Simulation summary

[r²SCAN+rVV10] clean TiN (100) facet, (1-ethyl-1,4-cyclohexadiene)(ethylbenzene)ruthenium adsorbed on a full inhibitor layer of butanal (bound by butanal → C4H7O* + ½ H2; 5.6 per nm²), 1.78 nm² of surface per supercell (remark: its electronic state is in doubt): shortest distance from the molecule's H to an inhibitor's H = 2.24 Å, height of the precursor's Ru above the undisturbed layer's top heavy atom = 2.5 Å, net Bader charge of the adsorbed molecule = 0.00 e
[r²SCAN+rVV10] bare tungsten(110), bis(ethylbenzene)molybdenum adsorbed on a full inhibitor layer of ethanol (bound by EtOH → C2H5O* + ½ H2; 6.7 per nm²), 1.48 nm² of surface per supercell: shortest distance from the molecule's H to an inhibitor's H = 2.18 Å, height of the precursor's Mo above the undisturbed layer's top heavy atom = 3.7 Å, net Bader charge of the adsorbed molecule = 0.02 e
[r²SCAN+rVV10] amorphous SiO2 with 4.1×10¹⁴ OH/cm², bis(ethylbenzene)molybdenum adsorbed on a full inhibitor layer of (dimethylamino)trimethylsilane (bound by SiMe3(NMe2) + H* → SiC3H9* + C2H7N; 2.8 per nm²), less one molecule per cell,, 1.45 nm² of surface per supercell (remark: one patch of a glass that a learned potential made; the slab has a lower form): shortest distance from the molecule's H to an inhibitor's H = 2.17 Å, height of the precursor's Mo above the undisturbed layer's top heavy atom = 1.2 Å, net Bader charge of the adsorbed molecule = 0.02 e
[r²SCAN+rVV10] bare ruthenium(0001), bis(ethylcyclopentadienyl)ruthenium adsorbed on a full inhibitor layer of (dimethylamino)trimethylsilane (bound by SiMe3(NMe2) → SiC5H14N* + ½ H2; 1.9 per nm²), 1.57 nm² of surface per supercell: shortest distance from the molecule's H to an inhibitor's H = 2.06 Å, height of the precursor's Ru above the undisturbed layer's top heavy atom = 2.9 Å, net Bader charge of the adsorbed molecule = -0.01 e
[r²SCAN+rVV10] amorphous HfO2 with 6.7×10¹⁴ OH/cm², (cyclopentadienyl)tris(dimethylamido)hafnium adsorbed on a full inhibitor layer of aniline (bound by aniline + OH* → C6H6N* + H2O; 4.2 per nm²), less one molecule per cell,, 1.19 nm² of surface per supercell (remark: one patch of a glass that a learned potential made): shortest distance from the molecule's H to an inhibitor's H = 2.09 Å, height of the precursor's Hf above the undisturbed layer's top heavy atom = 1.7 Å, net Bader charge of the adsorbed molecule = 0.00 e
[r²SCAN+rVV10] bare copper(110), tetrakis(dimethylamido)hafnium adsorbed on a full inhibitor layer of butanethiol (bound by BuSH → C4H9S* + ½ H2; 5.6 per nm²), 1.08 nm² of surface per supercell: shortest distance from the molecule's H to an inhibitor's H = 2.21 Å, height of the precursor's Hf above the undisturbed layer's top heavy atom = 3.8 Å, net Bader charge of the adsorbed molecule = 0.01 e